Simulation summary

Formula; Symmetry; System; Method; Remark; E_surf [J m⁻²]; experiment
Dy2GeO5(20-1) surface; C2/c, #15; -; r2SCAN+rVV10; -; 1.20; -
Ca3Al2P4(20-1) surface; C2/c, #15; -; r2SCAN+rVV10; -; 0.93; -
bcc V(321) surface; -; -; r2SCAN; -; 2.89; V (bcc, Im-3m): mean surface energy = 2.5 J/m²
chlormanganokalite (K4MnCl6); -; (10-11) face; r2SCAN; -; 0.25; -
TbCu3S3; R-3; (0001) surface; r2SCAN; -; 0.42; -
Li2CuCoO4(001) surface; Imma, #74; -; r2SCAN; may be polar; 1.03; -
MgNiIn4(310) surface; I4/mcm, #140; spin-restricted; r2SCAN+rVV10; -; 0.84; -
ordered Hg0.2Cd0.8S(11-23) surface; R3m, #160; -; r2SCAN; -; 0.49; -